Computed values

As-substituted 4H-SiC (P63mc, 2.78% of Si atoms replaced, dopant density 1.3×10²¹ cm⁻³), periodic array of neutral dopants, site beside 4 C (quasi-cubic), at the undoped r2SCAN lattice, site symmetry 3m, no spin-orbit coupling
functional: HSE06 on r2SCAN geometries
remark: not checked against measurements; another form is close in energy, and other methods may prefer it
band velocity at the Fermi surface normalized to the undoped band's (corrected for the dopant array's band folding): 0.97
fraction of spectral weight remaining in the unfolded band at the Fermi surface (FS): 95 %
relative As weight in the band's Fermi-surface states: 6.0 %
host band weight on the substitution site before doping (at the Fermi surface): 1.9 %

Ge:P (Fd-3m, [P] = 8.1×10²⁰ cm⁻³, 1.85% of Ge sites), periodic array of neutral dopants, at the undoped r2SCAN lattice, no spin-orbit coupling, conduction band edge taken at L
functional: TASK on r2SCAN geometries
remark: not checked against measurements; the band is ill-defined at some k-points
band velocity at the Fermi surface normalized to the undoped band's (corrected for the dopant array's band folding): 0.96
fraction of spectral weight remaining in the unfolded band at the Fermi surface (FS): 84 %
relative P weight in the band's Fermi-surface states: 8.2 %
host band weight on the substitution site before doping (at the Fermi surface): 1.9 %

heavily phosphorus-doped SiGe (F-43m, 1.5×10²¹ dopant atoms/cm³ on 6.25% of the germanium sites), ordered alloy, periodic array of neutral dopants, at the undoped r2SCAN lattice, no spin-orbit coupling
functional: r2SCAN
remark: not checked against measurements
band velocity at the Fermi surface normalized to the undoped band's (corrected for the dopant array's band folding): 0.98
fraction of spectral weight remaining in the unfolded band at the Fermi surface (FS): 94 %
relative P weight in the band's Fermi-surface states: 6.7 %
host band weight on the substitution site before doping (at the Fermi surface): 3.2 %

In-doped 3C-SiC (F-43m) with 3.7% of the C sites substituted (1.8×10²¹ cm⁻³), periodic array of neutral dopants, at the undoped r2SCAN lattice, no spin-orbit coupling
functional: TASK on r2SCAN geometries
remark: not checked against measurements
band velocity relative to the undoped band's (corrected for the array's band folding, valence band, at the level that one hole per dopant would reach): 0.70
retained spectral weight of the unfolded valence band at the energy corresponding to one hole per dopant: 68 %
share of the band on In (valence band, at the level that one hole per dopant would reach): 1.7 %
share of the band on the replaced atom before doping (valence band, at the level that one hole per dopant would reach): 2.7 %